DFT results

Compound  Space group  System  Theory  Mean binding energy of lithium atoms occupying interstitial voids [eV/atom]  V_avg for Li intercalation [V]  Volume expansion upon Li insertion [%]  Moles of Li atoms taken up per mole of host formula units  Energy of the Li-filled structure relative to competing phases [meV atom⁻¹]
VP₂O₇  P2₁/c  element: Li  r2SCAN+U  3.07  3.07  8.1  1  100
CoF3  C2/c  element: Li  r2SCAN+U  4.85  4.85  6.0  0.5  36